Simulation summary

Formula, Case, Functional, Remark, Hf 4f7/2 binding energy shift relative to the substrate peak [eV]
fluorinated monoclinic HfO2(-111) surface (18.3 F/nm²), "surface Hf atom (bonded to 3 O and 4 F, and to F of the adsorbate; 2.1 Å below the adsorbate-free surface's top heavy atom) beside intact adsorbed ClF3, coverage 0.76 × 10¹⁴ cm⁻²", HSE06 ΔSCF on r2SCAN+rVV10 geometries, "its lab check passed, but had no case like this; the surface is metastable, as it has a lower form; partly dissociated, with a bond stretched by over 18%; a bond of the surface opens; less sure for a transition metal in a compound", 1.04